Simulation summary

Fe on W's site beside O on Se's site in free-standing monolayer 2H-WSe2 by HSE06 (remark: such sites, shapes and spins missed their lab check) => distance from the Fe atom to its nearest neighbour, O (charge +1) 2.17 Å, Bader charge of the Fe atom (charge +1) 0.96 e, distance from the O atom to its nearest neighbour, W (charge +1) 2.00 Å, Bader charge of the O atom (charge +1) -1.16 e, distance from the Fe atom to its nearest neighbour, O (charge 0) 2.12 Å, Bader charge of the Fe atom (charge 0) 1.11 e